Computed values

At the PBEsol at r²SCAN's lattice level, the complex formed by Na incorporated on the Zn sublattice and In incorporated on the Zn sublattice in wurtzite zinc(II) oxide (space group P6₃mc) (charge 0, Cs symmetry) shows a ⟨d(Na–O)⟩ over 4 O neighbors of the defect Na of 2.182 Å.